Simulation summary

According to r2SCAN+rVV10, the reaction Ge-Ge + H2 → Ge-H + H-Ge of one molecule with one Ge-Ge bond in GeSe in non-crystalline form (with the molecule sitting beside a chosen 2.55 Å Ge–Ge bond, before reaction, whose attacked Ge is bonded to 2 Se and 2 Ge and whose leaving Ge is bonded to 3 Se and 1 Ge at 105°, 115° and 132° to it) (remark: a learned potential made the glass) has a distance of the leaving Ge from the Ge under attack of 2.56 angstrom, a Ge(attacked)–H(attacking, from the molecule) distance of 2.74 angstrom, a H(attacking)–H(transferred) distance of 0.75 angstrom and a Ge(leaving)–H(transferred) distance of 2.93 angstrom.